DFT results

Within r2SCAN+rVV10, orthorhombic Ca3Ni2Al9 [Immm] is found to have a net spin moment of 0.00 Bohr magnetons per atom.
monoclinic Cr(BF4)F [C2/c] was studied in r2SCAN+U (remark: the magnetic order is undecided), where its net spin moment equals 0.57 Bohr magnetons per atom.
Within DFT (r2SCAN), cubic Co13Ni16 [I-43m] is found to have a net spin moment of 1.22 Bohr magnetons per atom.
W31Mo [Fm-3m] was studied in DFT (r2SCAN), where its net spin moment equals 0.00 Bohr magnetons per atom.
tetragonal ordered BeTe0.5Se0.5 [I-42d] was studied in HSE06+D3, where its net spin moment equals 0.00 Bohr magnetons per atom.
Within DFT (r2SCAN), hexagonal ScAl2CON [P63mc] is found to have a net spin moment of 0.00 Bohr magnetons per atom.
Within DFT (r2SCAN), tetragonal ordered BeSn0.5Ge0.5As2 [I-4] is found to have a net spin moment of 0.00 Bohr magnetons per atom.
Within r2SCAN+rVV10, monoclinic Cs15TlTa8I48 [Cm] is found to have a net spin moment of 0.11 Bohr magnetons per atom.
orthorhombic TiGeSi [Fdd2] was studied in DFT (r2SCAN), where its net spin moment equals 0.00 Bohr magnetons per atom.
Within DFT (r2SCAN), monoclinic CsAlTe3 [P21/c] is found to have a net spin moment of 0.00 Bohr magnetons per atom.
monoclinic NaSr9Fe5Mo5O30 [C2] was studied in r2SCAN+U, where its net spin moment equals 0.22 Bohr magnetons per atom.
cubic Ag7Cd [Fm-3m] was studied in DFT (r2SCAN), where its net spin moment equals 0.00 Bohr magnetons per atom.
Within DFT (r2SCAN), Sm3Ga5O12 garnet (remark: 4f moments left out) is found to have a net spin moment of 0.00 Bohr magnetons per atom.
monoclinic Y3U2O10 [C2/m] was studied in DFT (r2SCAN) (remark: the magnetic order is undecided), where its net spin moment equals 0.07 Bohr magnetons per atom.
Within DFT (r2SCAN), trigonal SrMg2P2 [P-3m1] is found to have a net spin moment of 0.00 Bohr magnetons per atom.
Within DFT (r2SCAN), orthorhombic Hf8RuTe6 [Pmmn] is found to have a net spin moment of 0.00 Bohr magnetons per atom.